Calculated properties

oxidation of the Si–H bond in SiF3-H by ClO⁻ in water, 3 further explicit waters, etchant at 1 mol/L, multistep oxidation by ωB97M-V/SMD//B3LYP-D4 (remark: this method missed its lab check; only the oxidant's O transfer was searched, and its Cl transfer may be much faster) -> in vacuo electronic energy contribution to the free energy of activation at 25 °C 133.4 kJ/mol, contribution of implicit solvation to the free energy of activation at 25 °C -63.8 kJ/mol, zero-point energy contribution to the Gibbs free energy of activation at 25 °C -5.0 kJ/mol, thermal enthalpy correction to ΔG‡ (excluding ZPE) at 25 °C -0.7 kJ/mol, entropic contribution (−TΔS‡) to the Gibbs free energy of activation at 25 °C 3.5 kJ/mol
vapor-phase conversion of PtH(CH3)(CO)2 and SiH4 into PtH2(CO)2 and SiH3CH3 by exchange of ligands by r2SCAN-D4//ωB97X-D3(BJ) (remark: not checked against measurements) -> ΔrH(298 K) -48.2 kJ/mol
oxidation of the Si-H bond of Si(SiH3)2F-H by H2O2 in NH3-containing aqueous solution, Si(SiH3)2F-H modelling Si, 3 further explicit waters, etchant at 1 mol/L, its parts already together, multistep oxidation by ωB97M-V/C-PCM//B3LYP-D4 (remark: this method missed its lab check; probably too high, as this functional overestimates saddles with a long O-O bond) -> maximum Gibbs energy rise from the reactants or any minimum to a later transition state at 25 °C 69.7 kJ/mol, log10 of the Eyring rate constant per bond (s⁻¹) at 25 °C and 1 M preassociated etchant 0.6
SiH3Cl* → SiH2Cl* + H* step on Si-terminated TaSi2(10-12) at a CH3 precoverage of 7.9 nm⁻², 1.53 nm² cell by rev-vdW-DF2 (remark: the layer has a lower arrangement that the search missed; the surface itself rearranges) -> d(Si–H) at the transition state for the bond being cleaved 2.06 angstrom, magnitude of the imaginary vibrational wavenumber at the saddle point, slab kept rigid 145 1/cm, q_ads(TS), net Bader charge -0.84 e, ZPE correction to Ea,fwd -0.06 eV
diamond-cubic germanium [Fd-3m, #227], v_Ge-F_i pair, at the measured lattice, charge -1, spin 1, about Cs symmetry, nucleus: Ge with 4 Ge at 2.45 to 2.47 Å, 4.17 Å from the atom with the most spin, mean of 2 alike by DD-PBE0 on HSE06 geometries (remark: the ground state is unsure; probably depends on the cell's size; the isotropic part lacks core polarization) -> isotropic ⁷³Ge hyperfine constant -7.18 MHz, anisotropic ⁷³Ge hyperfine coupling constant b (A∥ = a + 2b) -0.88 MHz
(OH + H)/Si(100)-(2×1) with one pair on every dimer and all pairs oriented alike along the row, band of the bend of OH bonded to Si (mixed with the Si-O stretch of OH bonded to Si; motion of the slab's own bonds; one mode per cell) at the reacting site after the step O-H* + HfCl4 → O-HfCl3* + HCl, 1.2 nm² cell by r2SCAN+rVV10 (remark: not checked against measurements; the product may have lower forms) -> IR band intensity per simulation cell (electric field along the surface normal) 2.4 km/mol
zinc-blende GaAs [F-43m], Ga on As's site next to S on As's site, charge +1, Cs symmetry, atom: the defect's S, with 4 Ga as neighbours by r2SCAN meta-GGA (remark: the ground state's spin is unsure) -> on-site force constant along the stiffest axis (all other atoms fixed) 7.04 eV/Å², self-force constant along the middle principal axis with the rest of the lattice frozen 6.68 eV/Å², on-site force constant along the softest direction (all other atoms fixed) 6.22 eV/Å²
inward diffusion of O at the Ru(10-10) surface, the most weakly bound atom of an adsorbed layer of 4.3 O atoms/nm² (3 per cell), with the others left on the surface, from its most stable site on the surface to that up to 2.15 Å deep by r2SCAN+rVV10 on rescaled rev-vdW-DF2 geometries (remark: not checked against measurements; the saddle leads to a state with another adatom moved) -> energy barrier for the entire pathway, neglecting zero-point vibrational energy 3.40 eV
the aqueous cleavage of the Si-N bond of Si(NH2)F2-NHSiH3 (a cluster model of silicon nitride) by F⁻ with NH4⁺, 3 further explicit waters, etchant at 1 mol/L, its parts already together, associative path by ωB97M-V/SMD//B3LYP-D4 (remark: this method missed its lab check) -> electronic energy of the fourth transition state (hydrogen transfer) relative to the isolated reactants -95.9 kJ/mol, E(adduct INT4) − E(separated reactants) -123.1 kJ/mol, electronic energy of the fifth saddle point (breaking of the silicon–nitrogen bond) measured from the separated-reactant limit -90.1 kJ/mol, product complex (PC) electronic energy relative to infinitely separated reactants -143.2 kJ/mol
beta-gallium(III) oxide [C2/m, #12], Bi_Ga center, charge +1, spin 1/2, on the Ga site with 6 O at a mean 2.00 Å, about Cs symmetry, nucleus: Ga with 4 O at 1.81 to 1.85 Å, 3.44 Å from the atom with the most spin, mean of 2 alike by r2SCAN on HSE06 geometries (remark: the isotropic part lacks core polarization; in a test radical the isotropic part was over 25% off the all-electron value) -> isotropic hyperfine parameter a(⁶⁹Ga) 20.6 MHz, ⁶⁹Ga anisotropic hyperfine parameter b (A∥ = a + 2b) 2.04 MHz
a shorted capacitor of polar (Pca21) Hf0.5Zr0.5O2 (111) between Ir(111) electrodes, 6 cation planes thick, ordered alloy, fcc Ir strained to fit the film, abrupt single-domain model, polarization counted from cubic fluorite, with 1/2 O removed for each outermost cation at its top interface by TASK on r2SCAN+rVV10 geometries (remark: not checked against measurements) -> shift in the average of the top and bottom electron barriers on switching the polarization from down to up -0.11 eV
transition state for the gas-phase protolysis reaction ReF6 + H2O2 → Re(OOH)F5 + HF, doublet path by ωB97X-D3(BJ) -> breaking Re–F bond length 2.23 angstrom, order of the breaking rhenium-fluorine bond from Mayer analysis 0.41, breaking H–O bond length 1.37 angstrom, order of the breaking hydrogen-oxygen bond from Mayer analysis 0.27, incipient Re–O bond distance 2.04 angstrom, MBO(Re···O) for the bond being formed 0.85
otherwise clean 2×1-reconstructed Si(001) surface, reaction CH3* + H* → CH4(g) (recombinative desorption) at facing atoms of two dimer rows (Si-CH3 and Ge-H), 2.36 nm² cell by HSE06-D3(BJ)//r2SCAN+rVV10 (remark: a bare dimer is flat rather than buckled in some state; its k-points omit Γ, so the gap may be too wide) -> lowest unoccupied energy level of the product slab with respect to vacuum, without any gaseous by-product -4.53 eV
clean (2×2)-reconstructed InAs(111)B surface, reaction AsH3(g) → AsH2* + H* (dissociative adsorption) at two atoms of one trimer (bare As and bare As), 1.92 nm² cell by transition-state theory on RPBE//r2SCAN+rVV10 (remark: r2SCAN+rVV10 missed its lab check on barriers) -> decadic logarithm of the rate per available site in 1/s, from the gas phase over the barrier, at 1 Torr and 400 °C -10.1, decadic logarithm of the rate per available site in 1/s, from the gas phase over the barrier, at 1 Torr and 550 °C -7.6, decadic logarithm of the rate per available site in 1/s, from the gas phase over the barrier, at 1 Torr and 700 °C -5.8
gas-phase reaction of W(CO)5 with HBr giving the oxidative-addition product WHBr(CO)5 by CCSD(T)//ωB97X-D3(BJ) (remark: the same calculation in ωB97M-V missed its lab check on activation energies; part of the path wasn't followed, so the barrier may be higher; its basis overbinds saddles with such heavy atoms, so the barrier is probably too low) -> enthalpy change at 298 K from the separated reactants to the singlet activated complex of step 1 of 2 -63.7 kJ/mol
CH2OH adsorbed on the Mo(321) surface precovered with 9.0 × 10^14 CO/cm², 1.11 nm² cell by rev-vdW-DF2 (remark: this method missed its lab check on clean surfaces; the layer rearranges into a higher form than its reference, and a lower one may exist; the layer has a lower arrangement that the search missed; the search may have missed a lower arrangement of the layer) -> E_form (ref. CH4(g), H2O(g), H2(g)) 0.61 eV, weakening of adsorption relative to the clean surface (positive if weaker) 0.31 eV